formula & case & functional & remark & result \\
\hline
a-In–Ga–Zn–O with cation ratio In:Ga:Zn = 2:1:1 & O atom (bonded to 1 In and 4 Zn; 3.73 Å from the defect) at an O vacancy (charge 0; the missing O was bonded to 2 In and 1 Ga; nearest metals Ga at 1.6 Å, In at 1.9 Å, In at 2.6 Å, Zn at 2.7 Å and Zn at 2.9 Å) & r2SCAN & not checked against measurements; a learned potential made the glass; with the core hole its sign may differ & initial-state O 1s binding-energy shift (relative to its element's mean in the defect-free film) -0.21 eV; initial-state O 1s binding-energy shift (relative to the same atom without the defect) -0.09 eV \\
amorphous InGaZnO4 & O atom (bonded to 1 In, 1 Ga and 1 Zn; 2.71 Å from the defect) at interstitial H (charge +1; as a hydroxyl; nearest metals Zn at 2.5 Å, Ga at 2.5 Å, In at 2.6 Å, Zn at 2.6 Å and In at 2.9 Å) & r2SCAN & not checked against measurements; a learned potential made the glass; includes a lasting rearrangement of the glass; without the cell's charged background, about 0.2 eV higher per unit of positive charge; with the core hole its sign may differ & initial-state O 1s binding-energy shift (relative to its element's mean in the defect-free film) -0.04 eV; initial-state O 1s binding-energy shift (relative to the same atom without the defect) 0.12 eV \\
a-In–Ga–Zn–O with cation ratio In:Ga:Zn = 3:1:2 & O atom (bonded to 2 In, 1 Ga and 1 Zn; 3.81 Å from the defect) at interstitial H (charge +1; as a hydroxyl; nearest metals In at 2.4 Å, In at 2.6 Å, In at 2.8 Å, In at 2.9 Å and In at 3.4 Å) & r2SCAN & not checked against measurements; a learned potential made the glass; without the cell's charged background, about 0.2 eV higher per unit of positive charge; with the core hole its sign may differ & initial-state O 1s binding-energy shift (relative to its element's mean in the defect-free film) 0.57 eV; initial-state O 1s binding-energy shift (relative to the same atom without the defect) -0.05 eV \\
amorphous In-Ga-Zn oxide (In:Ga:Zn = 3:2:1) & O atom (bonded to 2 In and 1 Zn; 2.58 Å from the defect) at interstitial H (charge +1; as a hydroxyl; nearest metals In at 2.6 Å, Ga at 2.6 Å, In at 2.8 Å, In at 3.1 Å and In at 3.1 Å) & r2SCAN & not checked against measurements; a learned potential made the glass; includes a lasting rearrangement of the glass; without the cell's charged background, about 0.2 eV higher per unit of positive charge; with the core hole its sign may differ & initial-state O 1s binding-energy shift (relative to its element's mean in the defect-free film) -0.25 eV; initial-state O 1s binding-energy shift (relative to the same atom without the defect) -0.28 eV \\
amorphous indium gallium oxide with an atomic In:Ga ratio of 3:1 & O atom (bonded to 3 In; 3.38 Å from the defect) at an O vacancy (charge +2; the missing O was bonded to 4 In; nearest metals In at 2.4 Å, In at 2.5 Å, In at 2.6 Å, In at 3.1 Å and In at 3.2 Å) & r2SCAN & not checked against measurements; a learned potential made the glass; includes a lasting rearrangement of the glass; without the cell's charged background, about 0.2 eV higher per unit of positive charge; with the core hole its sign may differ & initial-state O 1s binding-energy shift (relative to its element's mean in the defect-free film) -0.20 eV; initial-state O 1s binding-energy shift (relative to the same atom without the defect) 0.07 eV \\
amorphous Ga2O3 & O atom (bonded to 3 Ga; 3.04 Å from the defect) at an O vacancy holding one H (charge +1; as H on metal; the missing O was bonded to 3 Ga; nearest metals Ga at 1.8 Å, Ga at 1.9 Å, Ga at 2.4 Å, Ga at 3.3 Å and Ga at 3.6 Å) & r2SCAN & not checked against measurements; a learned potential made the glass; without the cell's charged background, about 0.2 eV higher per unit of positive charge; with the core hole its sign may differ & initial-state O 1s binding-energy shift (relative to its element's mean in the defect-free film) 0.31 eV; initial-state O 1s binding-energy shift (relative to the same atom without the defect) 0.09 eV \\
a-In–Ga–Zn–O with cation ratio In:Ga:Zn = 4:1:1 & O atom (bonded to 3 In; 3.09 Å from the defect) at an O vacancy holding two H (charge +2; as one H on metal and a hydroxyl; the missing O was bonded to 3 In and 1 Zn; nearest metals Zn at 1.9 Å, In at 2.1 Å, In at 2.2 Å, In at 2.4 Å and In at 3.6 Å) & r2SCAN & not checked against measurements; a learned potential made the glass; without the cell's charged background, about 0.2 eV higher per unit of positive charge; with the core hole its sign may differ & initial-state O 1s binding-energy shift (relative to its element's mean in the defect-free film) -0.27 eV; initial-state O 1s binding-energy shift (relative to the same atom without the defect) 0.15 eV \\
amorphous indium zinc oxide with an atomic In:Zn ratio of 1:3 & O atom (bonded to 1 In and 3 Zn; 2.81 Å from the defect) at an O vacancy holding one H (charge +1; as H on metal; the missing O was bonded to 2 In and 2 Zn; nearest metals Zn at 1.8 Å, Zn at 2.3 Å, In at 2.5 Å, In at 2.6 Å and Zn at 2.8 Å) & r2SCAN & not checked against measurements; a learned potential made the glass; without the cell's charged background, about 0.2 eV higher per unit of positive charge; with the core hole its sign may differ & initial-state O 1s binding-energy shift (relative to its element's mean in the defect-free film) 0.58 eV; initial-state O 1s binding-energy shift (relative to the same atom without the defect) -0.01 eV \\
amorphous gallium zinc oxide with an atomic Ga:Zn ratio of 2:1 & O atom (bonded to 2 Ga and 1 Zn; 2.47 Å from the defect) at an O vacancy holding two H (charge +2; as one H on metal and a hydroxyl; the missing O was bonded to 3 Ga; nearest metals Ga at 1.6 Å, Ga at 2.0 Å, Ga at 2.7 Å, Ga at 3.4 Å and Ga at 3.4 Å) & r2SCAN & not checked against measurements; a learned potential made the glass; includes a lasting rearrangement of the glass; without the cell's charged background, about 0.2 eV higher per unit of positive charge; with the core hole its sign may differ & initial-state O 1s binding-energy shift (relative to its element's mean in the defect-free film) 0.34 eV; initial-state O 1s binding-energy shift (relative to the same atom without the defect) 0.14 eV \\
amorphous indium zinc oxide with an atomic In:Zn ratio of 1:2 & O atom (bonded to 1 In and 3 Zn; 3.88 Å from the defect) at an O vacancy holding one H (charge -1; as H on metal; the missing O was bonded to 1 In and 2 Zn; nearest metals Zn at 1.8 Å, Zn at 2.0 Å, In at 2.2 Å, In at 3.2 Å and Zn at 3.3 Å) & r2SCAN & not checked against measurements; a learned potential made the glass; it may ionize in a larger cell; metals trap two of the electrons, and in HSE06 such forms are almost never as stable as charge +1; without the cell's charged background, about 0.2 eV higher per unit of positive charge; with the core hole its sign may differ & initial-state O 1s binding-energy shift (relative to its element's mean in the defect-free film) 0.00 eV; initial-state O 1s binding-energy shift (relative to the same atom without the defect) 0.08 eV \\
amorphous indium gallium oxide with an atomic In:Ga ratio of 1:1 & O atom (bonded to 1 In and 2 Ga; 3.09 Å from the defect) at interstitial H (charge +1; as a hydroxyl; nearest metals Ga at 2.4 Å, In at 2.7 Å, Ga at 2.8 Å, In at 2.9 Å and In at 3.1 Å) & r2SCAN & not checked against measurements; a learned potential made the glass; includes a lasting rearrangement of the glass; without the cell's charged background, about 0.2 eV higher per unit of positive charge; with the core hole its sign may differ & initial-state O 1s binding-energy shift (relative to its element's mean in the defect-free film) -0.03 eV; initial-state O 1s binding-energy shift (relative to the same atom without the defect) 0.12 eV \\
amorphous indium zinc oxide with an atomic In:Zn ratio of 1:1 & O vacancy holding one H (charge +1) & r2SCAN & not checked against measurements; a learned potential made the glass; without the cell's charged background, about 0.2 eV higher per unit of positive charge; with the core hole its sign may differ; some sites include a lasting rearrangement of the glass & initial-state O 1s binding-energy shift (averaged over the O within 4 Å of the defect, relative to the same atoms without it, mean over 12 sites) 0.09 eV; initial-state O 1s binding-energy shift (averaged over the O within 4 Å of the defect, relative to the same atoms without it, lowest of 12 sites) -0.04 eV; initial-state O 1s binding-energy shift (averaged over the O within 4 Å of the defect, relative to the same atoms without it, highest of 12 sites) 0.19 eV \\
a-In–Ga–Zn–O with cation ratio In:Ga:Zn = 3:1:1 & O atom (bonded to 2 In, 1 Ga and 1 Zn; 3.51 Å from the defect) at interstitial H (charge -1; as a hydroxyl; nearest metals Ga at 2.4 Å, Zn at 2.7 Å, Ga at 2.8 Å, Zn at 2.8 Å and Zn at 3.0 Å) & r2SCAN & not checked against measurements; a learned potential made the glass; it may ionize in a larger cell; metals trap two of the electrons, and in HSE06 such forms are almost never as stable as charge +1; includes a lasting rearrangement of the glass; without the cell's charged background, about 0.2 eV higher per unit of positive charge; with the core hole its sign may differ & initial-state O 1s binding-energy shift (relative to its element's mean in the defect-free film) -0.35 eV; initial-state O 1s binding-energy shift (relative to the same atom without the defect) 0.06 eV \\
amorphous In-Ga-Zn oxide (In:Ga:Zn = 4:2:3) & O atom (bonded to 2 Ga and 2 Zn; 2.70 Å from the defect) at an O vacancy (charge +2; the missing O was bonded to 1 In, 1 Ga and 2 Zn; nearest metals Zn at 2.3 Å, Zn at 2.3 Å, Ga at 2.9 Å, Ga at 3.2 Å and In at 3.7 Å) & r2SCAN & not checked against measurements; a learned potential made the glass; includes a lasting rearrangement of the glass; without the cell's charged background, about 0.2 eV higher per unit of positive charge; with the core hole its sign may differ & initial-state O 1s binding-energy shift (relative to its element's mean in the defect-free film) 0.68 eV; initial-state O 1s binding-energy shift (relative to the same atom without the defect) -0.11 eV \\
amorphous indium gallium oxide with an atomic In:Ga ratio of 1:5 & O atom (bonded to 3 Ga; 3.37 Å from the defect) at an O vacancy (charge +2; the missing O was bonded to 3 Ga; nearest metals Ga at 2.0 Å, Ga at 2.1 Å, Ga at 2.5 Å, In at 3.0 Å and Ga at 3.3 Å) & r2SCAN & not checked against measurements; a learned potential made the glass; without the cell's charged background, about 0.2 eV higher per unit of positive charge; with the core hole its sign may differ & initial-state O 1s binding-energy shift (relative to its element's mean in the defect-free film) 0.12 eV; initial-state O 1s binding-energy shift (relative to the same atom without the defect) -0.24 eV \\
amorphous In-Zn oxide (In:Zn = 5:1) & O atom (bonded to 2 In and 1 Zn; to 3 In and 1 Zn without the defect; 3.63 Å from the defect) at an O vacancy (charge +2; the missing O was bonded to 1 In and 2 Zn; nearest metals In at 2.4 Å, Zn at 2.4 Å, Zn at 2.7 Å, In at 3.6 Å and In at 3.7 Å) & r2SCAN & not checked against measurements; a learned potential made the glass; without the cell's charged background, about 0.2 eV higher per unit of positive charge; with the core hole its sign may differ & initial-state O 1s binding-energy shift (relative to its element's mean in the defect-free film) -0.27 eV; initial-state O 1s binding-energy shift (relative to the same atom without the defect) -0.44 eV \\